Calculated properties

SrCa2Ga4 (space group Immm), +1.2% isotropic strain within the (001) plane by DFT (r2SCAN) => lowest optical phonon at the zone centre (negative if imaginary) 69.11 cm⁻¹
Te4As3PI4 (space group P3m1), ε_[1-100] = +2.4%, uniaxial by ωB97X => calculated smallest direct gap 4.793 eV
SnSi3 (space group P3m1) by DFT (PBEsol) (remark: without LO-TO splitting) => highest zone-center phonon 457 cm⁻¹
BeCd2ZnSe4 (space group R3m) by DFT (PBEsol) => lowest optical phonon at the zone centre (negative if imaginary) 27.56 cm⁻¹
MoNiGe2 (space group P4mm), using the MoNiCu2 cell parameters by DFT (PBEsol) => mean distance to the nearest neighbour 2.458 Å, mean distance from the Ge site to its 12 nearest neighbours 2.623 Å
Ga6N2P2SbAs (space group P1), using the Al6N2P2SbAs cell parameters by r2SCAN+SOC => density of states within about 0.4 eV of the Fermi level 0.044 states/eV per atom
NaLi3Cl4 (space group Imm2) by DFT (r2SCAN) => formation energy -2.03 eV per atom
Al3Zn2Sn (space group P4/mmm) by SOGGA => calculated band gap 0.00 eV